Within PBEsol+D3(BJ), the neutral In vacancy in In₆GaN₇ (R3̄, no. 148) (relative to the pure elements, supercell of 28 atoms) (remark: doubtful: it includes the strain energy of another functional's geometry) is found to have a formation energy of 4.2 eV.
The neutral Ag vacancy in RuAg₂Zn₅ (Fmmm, no. 69) (relative to the pure elements, supercell of 32 atoms) was studied in HSE06 (remark: doubtful: it includes the strain energy of another functional's geometry), where its formation energy equals 0.4 eV.
Within MS0, a neutral Ir vacancy in CaTiIr2Ge (I-4m2) (25-atom cell, from the pure elements) (remark: doubtful: it includes the strain energy of another functional's geometry) is found to have a formation energy of 2.3 eV.
Within GAM, the neutral Co vacancy (next to 11 Co and 1 Rh) in RhCo₈ (I4/mmm, no. 139) (rhodium-rich, 27 atoms/cell) (remark: doubtful: it includes the strain energy of another functional's geometry) is found to have a formation energy of 2.4 eV.
Within r2SCAN, the neutral C vacancy (site 1 of 2) in Si₅C₃ (I4̄2m, no. 121) (carbon-rich, 40 atoms/cell) is found to have a formation energy of 3.3 eV.
The neutral Sn vacancy (site 2 of 2) in SnSi₅ (P3m1, no. 156) (tin-rich, 36 atoms/cell) was studied in PBEsol (remark: doubtful: a label or description may not fit the structure that was computed), where its formation energy equals 0.5 eV.
Within PBEsol, the neutral Ir vacancy (5-fold site) in Zr₂Ir₃PtSi₄ (P4̄m2, no. 115) (relative to the pure elements, supercell of 40 atoms) is found to have a formation energy of 2.3 eV.
A neutral H interstitial in TlGeSbBr6 (P312) (27-atom cell, from the pure elements) was studied in MACE-MPA-0+D3(BJ) (machine-learned potential), where its formation energy equals 2.2 eV.